Simulation summary

When GeSiS4 (I-4) is calculated with r2SCAN+rVV10, the calculated EP at the smallest direct gap is 0.05 eV. We ran r2SCAN+rVV10 on orthorhombic InS (#58) and found that its calculated EP at the smallest direct gap is 4.12 eV. When Ga₄GeSb₂Se (#121) is calculated with r2SCAN, the calculated EP at the smallest direct gap is 7.84 eV. When α-Ga2O3 (R-3c) (gap: G0W0, wavelength: 193, thickness: 500) is calculated with r2SCAN, the calculated EP at the smallest direct gap is 4.58 eV. When MoZnO₄ (#2) is calculated with r2SCAN, the calculated EP at the smallest direct gap is 0.06 eV. When hexagonal Li2O2 (P63/mmc) (gap: HSE06, wavelength: 589, thickness: 500) is calculated with r2SCAN, the calculated EP at the smallest direct gap is 0.54 eV. We ran r2SCAN on pyrochlore La2Hf2O7 (Fd-3m) (gap: HSE06, wavelength: 589, thickness: 500) and found that its calculated EP at the smallest direct gap is 0.03 eV. When BaLi₂GeTe₄ (#121) is calculated with r2SCAN, the calculated EP at the smallest direct gap is 0.00 eV. We ran r2SCAN+U on V₄Ti₂O₉ (#165) and found that its calculated EP at the smallest direct gap is 0.37 eV, its calculated optical absorption edge minus bandgap is 0.00 eV, its birefringence value (Δn) at λ = 589 nm is 1.106 and its 589 nm refractive index is 2.19. We ran r2SCAN+rVV10 on BaLi₂Te₂ (#139) and found that its calculated EP at the smallest direct gap is 0.00 eV. When SnCoNb half-Heusler is calculated with r2SCAN, the calculated EP at the smallest direct gap is 0.28 eV. We ran r2SCAN on W₂ScAgO₈ (#12) and found that its calculated EP at the smallest direct gap is 0.02 eV. When Ga₂BaAs₂ (#14) is calculated with r2SCAN, the calculated EP at the smallest direct gap is 0.26 eV. We ran r2SCAN on orthorhombic GaLiS₂ and found that its calculated EP at the smallest direct gap is 3.13 eV. When ordered BeTe₀.₆Se₀.₄ (#5) (gap: HSE06, wavelength: 292, thickness: 500) is calculated with r2SCAN, the calculated EP at the smallest direct gap is 0.02 eV. We ran r2SCAN on CdHg₂Te₂S (#36) and found that its calculated EP at the smallest direct gap is 6.70 eV. When MgCu₂GeTe₄ (#121) is calculated with r2SCAN, the calculated EP at the smallest direct gap is 4.86 eV. We ran r2SCAN on InNaO₂ (#166) and found that its calculated EP at the smallest direct gap is 0.00 eV. When Mg₃SeS₂ (#164) is calculated with r2SCAN+rVV10, the calculated EP at the smallest direct gap is 0.40 eV. When CdBeTe2 (P-4m2) is calculated with r2SCAN+rVV10, the calculated EP at the smallest direct gap is 8.51 eV. When wurtzite MgS is calculated with r2SCAN+rVV10, the calculated EP at the smallest direct gap is 3.95 eV. We ran r2SCAN on AgSbSiO₅ (#52) (gap: G0W0, wavelength: 589, thickness: 500) and found that its calculated EP at the smallest direct gap is 0.00 eV. When Sn₂CaO₃ (#62) is calculated with r2SCAN, the calculated EP at the smallest direct gap is 0.04 eV. When NpAgSe₂ (#14) is calculated with r2SCAN, the calculated EP at the smallest direct gap is 0.01 eV.